Simulation summary

crystal & symmetry & system & functional & remark & result \\
\hline
(100)-oriented TiHfO$_{4}$ surface & No. 12 & d$_{slab}$ = 15.2 Å & PBEsol & - & average distance from each atom to its closest neighbor 1.941 Å; film thickness (nucleus to nucleus) 13.52 Å; separation of the closest pair of atoms 1.876 Å \\
(100)-oriented In$_{2}$Sc$_{2}$YN$_{5}$ surface & No. 12 & d$_{slab}$ = 9.5 Å & PBE & - & average distance from each atom to its closest neighbor 2.192 Å; film thickness (nucleus to nucleus) 8.144 Å; separation of the closest pair of atoms 2.025 Å \\
Sc3InN4 & C2/m & (010) surface, 8.0 Å film & PBEsol & - & average distance from each atom to its closest neighbor 2.142 Å; film thickness (nucleus to nucleus) 6.394 Å; separation of the closest pair of atoms 2.043 Å \\
(001)-oriented Ni$_{2}$Fe$_{3}$ surface & No. 12 & d$_{slab}$ = 5.5 Å & PBE & - & average distance from each atom to its closest neighbor 2.433 Å; film thickness (nucleus to nucleus) 4.215 Å; separation of the closest pair of atoms 2.425 Å \\
(110)-oriented zincblende CdTe surface & No. 216 & d$_{slab}$ = 4.7 Å & PBE & - & average distance from each atom to its closest neighbor 2.786 Å; film thickness (nucleus to nucleus) 2.847 Å; separation of the closest pair of atoms 2.786 Å \\
(10-10)-oriented NbMnC$_{2}$ surface & No. 194 & d$_{slab}$ = 9.8 Å & PBEsol & doubtful & average distance from each atom to its closest neighbor 1.958 Å; film thickness (nucleus to nucleus) 9.116 Å; separation of the closest pair of atoms 1.477 Å \\
(010)-oriented VTi$_{5}$C$_{6}$ surface & No. 12 & d$_{slab}$ = 9.0 Å & PBEsol & - & average distance from each atom to its closest neighbor 2.042 Å; film thickness (nucleus to nucleus) 7.428 Å; separation of the closest pair of atoms 1.995 Å \\
Sn$_{2}$Ge$_{2}$SeS$_{7}$ & - & 2D sheet & PBEsol & - & average distance from each atom to its closest neighbor 2.457 Å; vertical distance between the top and bottom atoms 3.017 Å; lattice parameter a 7.083 Å; lattice parameter b 12.30 Å; mean separation ⟨d⟩ between selenium and its 3 closest neighbors 2.592 Å; mean separation ⟨d⟩ between sulfur and its 3 closest neighbors 2.495 Å \\
wurtzite ZnTe & P63mc & (11-20) surface, 6.5 Å film & PBE & - & average distance from each atom to its closest neighbor 2.619 Å; film thickness (nucleus to nucleus) 4.678 Å; separation of the closest pair of atoms 2.597 Å \\
(100)-oriented MoTi surface & No. 65 & d$_{slab}$ = 11.1 Å & PBE & - & average distance from each atom to its closest neighbor 2.622 Å; film thickness (nucleus to nucleus) 9.406 Å; separation of the closest pair of atoms 2.569 Å \\
Sb$_{2}$Se$_{2}$Te & No. 166 & 2D sheet, 2 layers thick & PBE+D3(BJ) & - & average distance from each atom to its closest neighbor 2.875 Å; vertical distance between the top and bottom atoms 16.69 Å; average interlayer spacing 9.553 Å \\
BP & - & thin film exposing the (10-10) face, ca. 8 Å thick, outermost boron exchanged for indium & PBEsol & - & average distance from each atom to its closest neighbor 2.063 Å; vertical distance between the top and bottom atoms 8.635 Å; shortest interatomic distance between a substituted site and the remainder of the film 2.672 Å \\
Zn5S3Se2 & R3m & (11-20) surface, 7.7 Å film & PBEsol & - & average distance from each atom to its closest neighbor 2.293 Å; film thickness (nucleus to nucleus) 6.345 Å; separation of the closest pair of atoms 2.241 Å \\
(001)-oriented rocksalt GeC surface & No. 225 & d$_{slab}$ = 6.5 Å & PBEsol & - & average distance from each atom to its closest neighbor 2.146 Å; film thickness (nucleus to nucleus) 4.297 Å; separation of the closest pair of atoms 2.144 Å \\
elpasolite (AlNaK$_{2}$F$_{6}$) & - & (110)-oriented surface, d$_{slab}$ = 5.7 Å & r2SCAN & - & average distance from each atom to its closest neighbor 2.001 Å; film thickness (nucleus to nucleus) 4.950 Å; separation of the closest pair of atoms 1.753 Å \\
HfZrO4 & P21/m & (010) surface, 3.6 Å film & PBEsol & - & average distance from each atom to its closest neighbor 1.980 Å; film thickness (nucleus to nucleus) 1.912 Å; separation of the closest pair of atoms 1.978 Å \\
TiC & P63/mmc & (0001) surface, 8.6 Å film & PBE & - & average distance from each atom to its closest neighbor 2.077 Å; film thickness (nucleus to nucleus) 6.353 Å; separation of the closest pair of atoms 2.067 Å \\
PtSSe & No. 156 & 2D sheet, 5 layers thick & rev-vdW-DF2 & - & average distance from each atom to its closest neighbor 2.459 Å; vertical distance between the top and bottom atoms 22.32 Å; average interlayer spacing 4.944 Å \\
2H-WS$_{2}$ & No. 194 & 2D sheet, 2 layers thick & rev-vdW-DF2 & - & average distance from each atom to its closest neighbor 2.417 Å; vertical distance between the top and bottom atoms 9.378 Å; average interlayer spacing 6.223 Å \\
(11-20)-oriented Zn$_{4}$SSe$_{2}$Te surface & No. 156 & d$_{slab}$ = 6.0 Å & PBEsol & - & average distance from each atom to its closest neighbor 2.368 Å; film thickness (nucleus to nucleus) 4.716 Å; separation of the closest pair of atoms 2.240 Å \\
(110)-oriented Ga$_{2}$RhRu surface & No. 225 & d$_{slab}$ = 8.5 Å & PBEsol & - & average distance from each atom to its closest neighbor 2.547 Å; film thickness (nucleus to nucleus) 6.519 Å; separation of the closest pair of atoms 2.517 Å \\
RuRh & C2 & (100) surface, 12.6 Å film & PBEsol & - & average distance from each atom to its closest neighbor 2.586 Å; film thickness (nucleus to nucleus) 11.22 Å; separation of the closest pair of atoms 2.500 Å \\
(111)-oriented Cu3Au-type CdPt$_{3}$ surface & - & d$_{slab}$ = 4.6 Å & r2SCAN & - & average distance from each atom to its closest neighbor 2.752 Å; film thickness (nucleus to nucleus) 3.025 Å; separation of the closest pair of atoms 2.711 Å \\
(100)-oriented epsilon-Ti$_{2}$N surface & - & d$_{slab}$ = 4.9 Å & PBEsol & - & average distance from each atom to its closest neighbor 2.004 Å; film thickness (nucleus to nucleus) 3.712 Å; separation of the closest pair of atoms 1.964 Å \\